Computed values

Pd3InSn2 (P-6m2) | DFT-r2SCAN (remark: doubtful) | configurational energy relative to the ordered P6/mmm structure containing 60% unlike pairs: 57.56 meV/atom